Formula; Case; Functional; Remark; Largest displacement of an atom of the sheet [Å]; Net spin moment [μB]
one HF molecule on free-standing graphene with a divacancy; at the equilibrium physisorption geometry; r2SCAN+rVV10; the molecule can also react with the sheet; 0.01; 0.00